{"compound": "monoclinic Ti2NbAl", "space_group": "Pm", "method": "r²SCAN", "largest atom-resolved magnetic moment [μ_B]": 0.63, "magnetization [T]": 0.00, "absolute value of the spin polarization at E_F [%]": 0.00, "E(lowest non-FM order) − E(FM) [meV per magnetic atom]": -9}
{"compound": "monoclinic Cu2CoSbO5", "space_group": "P2_1/c", "method": "r²SCAN+U+rVV10", "remark": "the magnetic order is undecided", "largest atom-resolved magnetic moment [μ_B]": 2.52, "magnetization [T]": 0.22, "E(lowest non-FM order) − E(FM) [meV per magnetic atom]": -17}
{"compound": "triclinic RhOSe", "space_group": "P-1", "method": "r²SCAN+rVV10", "remark": "the magnetic order is undecided", "largest atom-resolved magnetic moment [μ_B]": 0.37, "magnetization [T]": 0.02, "absolute value of the spin polarization at E_F [%]": 0.00, "E(lowest non-FM order) − E(FM) [meV per magnetic atom]": -2}
{"compound": "monoclinic CaNiScO4", "space_group": "P2/c", "method": "r²SCAN+U", "largest atom-resolved magnetic moment [μ_B]": 1.02, "magnetization [T]": 0.00, "E(lowest non-FM order) − E(FM) [meV per magnetic atom]": -5}
{"compound": "triclinic KCu2Cl4F", "space_group": "P-1", "method": "r²SCAN", "remark": "the magnetic order is undecided", "largest atom-resolved magnetic moment [μ_B]": 0.70, "magnetization [T]": 0.00, "E(lowest non-FM order) − E(FM) [meV per magnetic atom]": -8}
{"compound": "AlCrGeSe5", "space_group": "P21/c", "method": "r²SCAN+rVV10", "largest atom-resolved magnetic moment [μ_B]": 2.95, "magnetization [T]": 0.00, "E(lowest non-FM order) − E(FM) [meV per magnetic atom]": -3}
{"compound": "tetragonal PmMn2Ge2", "space_group": "I4/mmm", "method": "r²SCAN", "remark": "4f moments left out", "largest atom-resolved magnetic moment [μ_B]": 3.62, "magnetization [T]": 0.00, "absolute value of the spin polarization at E_F [%]": 0.00, "E(lowest non-FM order) − E(FM) [meV per magnetic atom]": -71}
{"compound": "hexagonal Sc3Fe3BeSi2", "space_group": "P-62m", "method": "r²SCAN", "largest atom-resolved magnetic moment [μ_B]": 2.67, "magnetization [T]": 0.57, "absolute value of the spin polarization at E_F [%]": 15, "E(lowest non-FM order) − E(FM) [meV per magnetic atom]": 5.6}
{"compound": "tetragonal Ca2Cu3Mn3Tc8O24", "space_group": "P-4m2", "method": "r²SCAN+U", "remark": "the magnetic order is undecided", "largest atom-resolved magnetic moment [μ_B]": 4.27, "magnetization [T]": 0.38, "absolute value of the spin polarization at E_F [%]": 97, "E(lowest non-FM order) − E(FM) [meV per magnetic atom]": -163}
{"compound": "CrTiO3", "space_group": "P-1", "method": "r²SCAN+U", "largest atom-resolved magnetic moment [μ_B]": 2.44, "magnetization [T]": 0.00, "E(lowest non-FM order) − E(FM) [meV per magnetic atom]": -14}
{"compound": "Na3Co(CO3)2Cl", "space_group": "Fd-3", "method": "r²SCAN+U", "largest atom-resolved magnetic moment [μ_B]": 2.65, "magnetization [T]": 0.00, "E(lowest non-FM order) − E(FM) [meV per magnetic atom]": -3}
{"compound": "BaY2Mg2C3", "space_group": "P4/mmm", "method": "r²SCAN", "remark": "the magnetic order is undecided", "largest atom-resolved magnetic moment [μ_B]": 0.21, "magnetization [T]": 0.01, "absolute value of the spin polarization at E_F [%]": 1, "E(lowest non-FM order) − E(FM) [meV per magnetic atom]": 0.0}
{"compound": "tetragonal Fe3CuAl4", "space_group": "I4/mmm", "method": "GGA-PBEsol", "largest atom-resolved magnetic moment [μ_B]": 0.66, "magnetization [T]": 0.08, "absolute value of the spin polarization at E_F [%]": 54}
{"compound": "rhombohedral Ca3Ru", "space_group": "R-3m", "method": "r²SCAN", "largest atom-resolved magnetic moment [μ_B]": 0.09, "magnetization [T]": 0.00, "absolute value of the spin polarization at E_F [%]": 0.00}
{"compound": "BeMn3O4", "space_group": "I-42m", "method": "r²SCAN+U", "largest atom-resolved magnetic moment [μ_B]": 4.02, "magnetization [T]": 0.00, "E(lowest non-FM order) − E(FM) [meV per magnetic atom]": -189}
{"compound": "triclinic GaCrMoTe4", "space_group": "P-1", "method": "r²SCAN+rVV10", "remark": "the magnetic order is undecided", "largest atom-resolved magnetic moment [μ_B]": 3.50, "magnetization [T]": 0.20, "absolute value of the spin polarization at E_F [%]": 54}
{"compound": "orthorhombic V2Pd7Te2", "space_group": "Amm2", "method": "GGA-PBEsol", "largest atom-resolved magnetic moment [μ_B]": 1.19, "magnetization [T]": 0.00, "absolute value of the spin polarization at E_F [%]": 0.00, "E(lowest non-FM order) − E(FM) [meV per magnetic atom]": -20}
{"compound": "Zr3Co3GaSi2", "space_group": "P-62m", "method": "r²SCAN", "largest atom-resolved magnetic moment [μ_B]": 1.46, "magnetization [T]": 0.00, "absolute value of the spin polarization at E_F [%]": 0.00, "E(lowest non-FM order) − E(FM) [meV per magnetic atom]": -23}
{"compound": "tetragonal Mn2FeS3", "space_group": "P4/nmm", "method": "GGA-PBEsol", "largest atom-resolved magnetic moment [μ_B]": 3.42, "magnetization [T]": 0.00, "absolute value of the spin polarization at E_F [%]": 0.00, "E(lowest non-FM order) − E(FM) [meV per magnetic atom]": -83}
{"compound": "trigonal CrNi2Ga2", "space_group": "P-3m1", "method": "r²SCAN", "largest atom-resolved magnetic moment [μ_B]": 3.05, "magnetization [T]": 0.00, "absolute value of the spin polarization at E_F [%]": 0.00, "E(lowest non-FM order) − E(FM) [meV per magnetic atom]": -32}
{"compound": "rhombohedral MoRe7Fe4", "space_group": "R3m", "method": "r²SCAN", "largest atom-resolved magnetic moment [μ_B]": 2.69, "magnetization [T]": 0.00, "absolute value of the spin polarization at E_F [%]": 0.00, "E(lowest non-FM order) − E(FM) [meV per magnetic atom]": -68}
{"compound": "hexagonal Fe4C", "space_group": "P6_122", "method": "r²SCAN", "largest atom-resolved magnetic moment [μ_B]": 2.68, "magnetization [T]": 2.15, "absolute value of the spin polarization at E_F [%]": 55, "E(lowest non-FM order) − E(FM) [meV per magnetic atom]": 97}
{"compound": "orthorhombic Al2TiS4", "space_group": "Pmmn", "method": "r²SCAN+rVV10", "remark": "the magnetic order is undecided", "largest atom-resolved magnetic moment [μ_B]": 0.71, "magnetization [T]": 0.00, "absolute value of the spin polarization at E_F [%]": 0.00, "E(lowest non-FM order) − E(FM) [meV per magnetic atom]": -4}
{"compound": "monoclinic MnNbO4", "space_group": "Cc", "method": "r²SCAN+U", "remark": "the magnetic order is undecided", "largest atom-resolved magnetic moment [μ_B]": 3.39, "magnetization [T]": 0.69, "E(lowest non-FM order) − E(FM) [meV per magnetic atom]": 0.1}